Computed values

Task: estimate the PBEsol+DMFT result for WPd2 in Immm, No. 71 (biaxial ε_∥ = +1%, (001) plane).
Answer: largest paramagnetic-state d-shell local moment at long times 0.019 μB, largest instantaneous d-shell magnetic moment 0.810 μB and quasiparticle mass enhancement 1/Z 1.020

Task: estimate the PBEsol+DMFT result for Ba2LaRuO6 in R-3, No. 148 (remark: not the ground state).
Answer: largest paramagnetic-state d-shell local moment at long times 2.396 μB and largest instantaneous d-shell magnetic moment 2.707 μB

Task: estimate the PBEsol+DMFT result for WRhO4 in Cmmm (on the lattice of WCrO4).
Answer: largest paramagnetic-state d-shell local moment at long times 0.030 μB, largest instantaneous d-shell magnetic moment 1.063 μB and quasiparticle mass enhancement 1/Z 1.024

Q: What does PBEsol+DMFT give for PdPtNi8 in P4/m, No. 83?
A: The largest paramagnetic-state d-shell local moment at long times is 0.384 μB, the largest instantaneous d-shell magnetic moment is 1.048 μB and the quasiparticle mass enhancement 1/Z is 2.287.

Q: What does PBEsol+DMFT give for Ca2VO3 in Immm, No. 71 (+1.6% uniaxial deformation along [010], cell otherwise fixed)?
A: The largest paramagnetic-state d-shell local moment at long times is 2.931 μB and the largest instantaneous d-shell magnetic moment is 3.001 μB.

Task: estimate the PBEsol+DMFT result for La2NiC2 in I4/mmm, No. 139.
Answer: largest paramagnetic-state d-shell local moment at long times 0.104 μB, largest instantaneous d-shell magnetic moment 0.902 μB and quasiparticle mass enhancement 1/Z 1.068

Q: What does PBEsol+DMFT give for TaRu2In in Fm-3m, No. 225?
A: The largest paramagnetic-state d-shell local moment at long times is 0.056 μB, the largest instantaneous d-shell magnetic moment is 1.461 μB and the quasiparticle mass enhancement 1/Z is 1.155.

Q: What does PBEsol+DMFT give for PtRhAl2 in I4/mmm?
A: The largest paramagnetic-state d-shell local moment at long times is 0.000 μB, the largest instantaneous d-shell magnetic moment is 1.108 μB and the quasiparticle mass enhancement 1/Z is 1.037.